Calculated properties

formula, symmetry, system, method, remark, result
La2Zr2O7, C2/m, interstitial Zr, r2SCAN with HSE06 band edges, further charges may be stable, number of unpaired electrons (q = +4) 0.00; number of unpaired electrons (q = +3) 1; number of unpaired electrons (q = +2) 0.00; number of unpaired electrons (q = +1) 1; number of unpaired electrons (q = 0) 0.00; number of unpaired electrons (q = -1) 1
kesterite SnZnCuAgSe₄, -, Ni atom occupying a Sn lattice site, r2SCAN+rVV10 with HSE06 band edges, further charges may be stable, number of unpaired electrons (q = 0) 0.00; number of unpaired electrons (q = -1) 3